Calculated properties

When a neutral Al interstitial in BaZnAl3 (space group I4mm) (45-atom cell, from the pure elements) is calculated with PET-MAD-S 1.6 (machine-learned potential), the E_f is 1.40 eV.